amorphous In-Ga oxide (In:Ga = 1:5), Ga atom (neighbours O at 1.89, 1.90 and 1.92 Å; H at 1.54 Å; nearest metal Ga at 3.10 Å; 1.54 Å from the defect) at interstitial H (charge -1; as H on metal; nearest metals Ga at 1.5 Å, In at 2.5 Å, Ga at 2.8 Å, Ga at 2.9 Å and Ga at 3.2 Å)
functional: HSE06 on r2SCAN geometries
remark: such values missed their lab check; a learned potential made the glass; usually not the lowest form at this charge; the sign means little, as η is near 1
quadrupole coupling C_Q of ⁷¹Ga: 35.7 MHz
field-gradient asymmetry η: 0.90